First-principles data

## α-cristobalite SiO2(101) with 4.9 single silanols per nm², reaction O-HfCl3* + H2O2 → O-HfCl2(OOH)* + HCl (co-reactant's ligand exchange; following O-H* + HfCl4 → O-HfCl3* + HCl; the grafted Hf is bonded to one O and one OH of the surface), 1.63 nm² cell
RPBE//r2SCAN+rVV10 results
remark: not checked against measurements
energy of adsorption before reaction, with negative values for bound states: -0.25 eV
energy of the separated products relative to the separated reactants: 0.14 eV
energy of reaction from isolated reactants to isolated products, at the best site identified: 0.12 eV
energy of the adsorbed products relative to the separated reactants, before desorption: 0.32 eV
desorption energy of the gas-phase product: -0.18 eV

## silicon (100) surface in the 2×1 reconstruction with one hydrogen atom at each end of every dimer, etch step (*Si)2(*SiH)SiF + HF(g) → (*Si)(*SiH)SiF2 + *SiH (HF breaking the Si-Si back bond; biaxially strained by -2%), 1.14 nm² cell
HSE06-D3(BJ)//r2SCAN+rVV10 with a ωB97M-V cluster correction results
remark: not checked against measurements
energy change on adsorption of the intact reactant (negative if bound): -0.34 eV
reaction energy from separated reactants to product: -0.76 eV